Calculated properties

amorphous SiO2 with 4.1 OH per nm², reaction O-H* + Mo(C6H6)2 → O-Mo(C6H6)(C6H6·H)* at a full inhibitor layer of acetic acid (bound by AcOH + OH* → C2H3O2* + H2O; 3.4 per nm²), less one molecule per cell,, 1.45 nm² cell, gas at 10 Pa by transition-state theory on HSE06-D3(BJ)//r2SCAN+rVV10 (remark: not checked against measurements; an unconfirmed saddle; one patch of a glass that a learned potential made; the slab has a lower form; with estimated vibrations) -> log10 of the rate constant from the adsorbed state in s⁻¹ at 250 °C -4.7